Calculated properties

Task: estimate the PBEsol+DMFT result for Ni3Co4Ru (space group P4/mmm).
Answer: calculated band gap E_g 0.00 eV

Q: What does PBEsol give for Y₄Cd₂MgZnAs₄O₄ (space group #121)?
A: The calculated band gap E_g is 1.13 eV.

Q: What does HSE06 give for the (112̄0) facet of Nb₄C₂SiGe (space group #187) (thickness t = 4.8 Å)?
A: The calculated band gap E_g is 0.00 eV.

Q: What does HISS give for the (0001) facet of intermetallic Mg₄NiCu₂ (space group #166) (thickness t = 7.0 Å)?
A: The calculated band gap E_g is 0.00 eV.

Q: What does HSE06 give for CsPbBr3 (space group Cmcm)?
A: The calculated band gap E_g is 3.63 eV.

Task: estimate the HISS result for the (001) facet of yttrium gallium telluride Y₂GaTe (space group #63) (thickness t = 4.1 Å).
Answer: calculated band gap E_g 0.00 eV

Task: estimate the HSE06+D3(BJ) result for 3R-tantalum disulfide.
Answer: calculated band gap E_g 0.00 eV

Task: estimate the HSE06 result for the (100) facet of intermetallic TaW₆ (space group #139) (thickness t = 7.9 Å).
Answer: calculated band gap E_g 0.00 eV

Q: What does PBEsol give for Sr₂SiGeS₆ (space group #225)?
A: The calculated band gap E_g is 0.00 eV.

Q: What does SG4 give for the (001) facet of intermetallic NbRu₆Al₅ (space group #71) (thickness t = 6.4 Å)?
A: The calculated band gap E_g is 0.00 eV.

Task: estimate the r²SCAN+SOC result for the (112̄0) facet of barium gold silicide Ba₂AuSi (space group #160) (thickness t = 4.4 Å).
Answer: calculated band gap E_g 0.00 eV

Task: estimate the HSE06 result for the (11-20) surface of Sc4InBiN2 (space group P-6m2) (8.2 Å film).
Answer: calculated band gap E_g 0.00 eV